Computed values

HSE06 predicts that Y2CuGe4O12 (space group P-1) has a computed VBM–CBM gap of 4.29 eV.
r2SCAN+U gives Pb3Mn5V2O16 (space group P-3m1) a ρ_calc of 6.43 g/cc and a formation energy with respect to competing phases of -7 meV/atom.
Boltzmann equation in the hybrid HSE06, with S's mass set to 128 gives Zn2SiS4 (space group I-42m) (temperature: 300, mass of: S, mass: 128.0) a coherence fraction κC/κL at 300 K (HSE06 phonon BTE, one element's mass changed) of 0.90 %, a proportion of heat-carrying phonon scattering due to 4-phonon interactions at 300 K (Peierls-Boltzmann equation, HSE06 hybrid functional, one element assigned a different mass) of 8.3 %, a MFP above which phonons carry half of the heat at 300 K (HSE06 Boltzmann transport, mass of one element altered) of 108.8 nm, a κL along a at 300 K (HSE06 BTE, one element's mass changed) of 6.51 W/(m K), a κL along b at 300 K (BTE, HSE06, one element's mass modified) of 6.51 W/(m K) and a c-axis lattice thermal conductivity κl at T = 300 K from Boltzmann transport with the HSE06 hybrid functional and a modified mass for one element of 10.19 W/(m K).
r²SCAN predicts that the (103) surface of tetragonal WSi2 (space group I4/mmm) has an E_surf of 2.57 J/m^2.
G0W0 from r2SCAN gives scheelite zirconium orthogermanate a computed minimum direct G0W0 band gap without excitonic effects of 6.48 eV.
MPB, on r2SCAN with the gap of HSE06 gives CuPt-ordered InGaP2 a minimum pitch between two waveguides at 1550 nm of 1186 nm.
r2SCAN+rVV10 predicts that the InSb3Se6(10-17) surface (space group R3m) has an E_surf of 0.41 J/m^2.
r²SCAN gives the AgCd2AlS4(110) surface (space group Pmn21) an E_surf of 0.36 J/m^2.